| compound | space group | case | method | remark | result |
|---|---|---|---|---|---|
| Sn3SeTe2 | P-3m1 | under biaxial strain of +1.2% in the (0001) plane | GGA-PBE | - | volume 32.0 Å³/atom |
| Li2GeMoO6 | R-3 | - | GGA-PBEsol | doubtful | electron effective mass 1.24 m_e |
| HfTi3CN3 | R3m | under biaxial strain of +3% in the (0001) plane | GGA-PBEsol | - | volume 10.4 Å³/atom |
| Pb2Ag2CTe | P-6m2 | - | GGA-PBEsol | - | volume 23.1 Å³/atom |